First-principles data

Ga8P3As2Sb3 in P3m1
functional: r²SCAN
lattice constant a: 4.064 Å
lattice constant c: 26.84 Å